r2SCAN+rVV10 predicts that AuSb5 in C2/m has a ρλ product along the least favorable axis of 12.4 ×10⁻¹⁶ Ω m².
r2SCAN gives Nb6Mn5Ru in Immm a ρλ product along the least favorable axis of 14.7 ×10⁻¹⁶ Ω m².
r2SCAN predicts that Ca3CuAg3 in C2/m has a ρλ product along the least favorable axis of 24.3 ×10⁻¹⁶ Ω m².
r2SCAN+rVV10 predicts that Ag2SbSe3 in Cmc21 has a ρλ product along the least favorable axis of 58.6 ×10⁻¹⁶ Ω m².
r2SCAN predicts that LaRhC2 in Amm2 has a ρλ product along the least favorable axis of 80.3 ×10⁻¹⁶ Ω m².
r2SCAN predicts that EuSnTeO6 in P312 has a ρλ product along the least favorable axis of 138 ×10⁻¹⁶ Ω m².
r2SCAN predicts that Ca2LaRh2 in Immm has a ρλ product along the least favorable axis of 37.0 ×10⁻¹⁶ Ω m².
r2SCAN+rVV10 gives Sr2InAs2 in Cmc21 a ρλ product along the least favorable axis of 191 ×10⁻¹⁶ Ω m².
r2SCAN predicts that La2Ir2Zn3 in C2/m has a ρλ product along the least favorable axis of 27.4 ×10⁻¹⁶ Ω m².
r2SCAN gives InNb6Te8 in P-6 a ρλ product along the least favorable axis of 548 ×10⁻¹⁶ Ω m².
r2SCAN predicts that CaCrGe3 in P63/mmc has a ρλ product along the least favorable axis of 418 ×10⁻¹⁶ Ω m².
r2SCAN predicts that MgIrP in P21/c has a ρλ product along the least favorable axis of 80.0 ×10⁻¹⁶ Ω m².
r2SCAN+rVV10 predicts that Sb11S18 in P1 has a ρλ product along the least favorable axis of 982 ×10⁻¹⁶ Ω m².
r2SCAN predicts that ScMgPt2Ga4 in Amm2 has a ρλ product along the least favorable axis of 18.4 ×10⁻¹⁶ Ω m².
r2SCAN predicts that Sc2ZrNi4Ge4 in Immm has a ρλ product along the least favorable axis of 28.8 ×10⁻¹⁶ Ω m².
r2SCAN gives ZrAg2 in P6/mmm a ρλ product along the least favorable axis of 12.1 ×10⁻¹⁶ Ω m².
r2SCAN gives Ba3In2Ga2 in C2/m a ρλ product along the least favorable axis of 129 ×10⁻¹⁶ Ω m².
r2SCAN gives Ta4Nb2Au3C3 in C2/c a ρλ product along the least favorable axis of 14.6 ×10⁻¹⁶ Ω m².
r2SCAN predicts that Ti2V4Si3C3 in C2/c has a ρλ product along the least favorable axis of 38.8 ×10⁻¹⁶ Ω m².
r2SCAN predicts that CaLaNi2Sb2 in P63/mmc has a ρλ product along the least favorable axis of 72.8 ×10⁻¹⁶ Ω m².
r2SCAN gives HfAgIn in Pmmn a ρλ product along the least favorable axis of 19.5 ×10⁻¹⁶ Ω m².
r2SCAN gives Ca2RhN2 in C2/m a ρλ product along the least favorable axis of 339 ×10⁻¹⁶ Ω m².
r2SCAN gives Sc3Pt2Au in P4/mmm a ρλ product along the least favorable axis of 11.5 ×10⁻¹⁶ Ω m².
r2SCAN predicts that YAu8Zn4 in I4/mmm has a ρλ product along the least favorable axis of 13.3 ×10⁻¹⁶ Ω m².